Zr6CN5 [P-3m1]; r2SCAN; volume per atom 12 Å3/atom
Au2PtPdCa4P4 [Imm2]; r2SCAN-L; volume per atom 20 Å3/atom